* FePtNi2 in R-3m: DFT-PBEsol DOS within ~0.2 eV of EF 1.047 states/eV per atom, Fermi velocity averaged over the Fermi surface 3.249 10⁵ m/s, spin polarisation of the electronic states near the Fermi level -63.27 %, maximum spin magnetic moment on a single atom 2.665 μ_B, orientationally averaged unscreened plasma frequency 6.293 eV, ωp (basal plane) 6.900 eV
* W2SeTe3, sheet, +3% uniaxial strain in its plane, at right angles to a shortest lattice vector: rev-vdW-DF2 computed band gap Eg 0.99 eV